Computed values

## Cs₂PdCl₂F₂ (Cmmm, orthorhombic)
DFT-HSE06 results
calculated direct band gap: 3.49 eV

## Li₄Pb₂Si₃O₁₂ (R3̄c, rhombohedral)
DFT-r2SCAN results
net magnetic moment μ: 0.0 μB per atom

## LuBr3 (R-3)
HSE06+D3 results
volume per atom: 32 Å³/atom

## LiIr₂Be (Fm3̄m, cubic)
PBE, from the Fermi surface results
average plasma frequency: 10.05 eV